According to HSE06+D3, Ti4SnS10 in C2/m (+3.6% biaxial strain in the (001) plane, other dimensions held) has a theoretical smallest valence-to-conduction band gap at the same k-point of 1.233 eV, an energy difference ΔE with respect to the unstrained lattice of 13.64 meV atom⁻¹ and an average in-plane stress (tensile positive) of 3.038 GPa.
At the GGA-PBEsol level, Cu2CdGeS3Te in Cm (remark: doubtful: the gap is so narrow that the bands may be crossed or inverted) shows a theoretical smallest valence-to-conduction band gap at the same k-point of 0.144 eV.
According to TASK, Pb₃SnTe₄ in C2/m, no. 12 (+1% (001) biaxial strain) has a theoretical smallest valence-to-conduction band gap at the same k-point of 1.341 eV.
At the HSE level, CaBiSe2Br in C2/m (-0.75% biaxial strain in the (001) plane) shows a theoretical smallest valence-to-conduction band gap at the same k-point of 2.621 eV.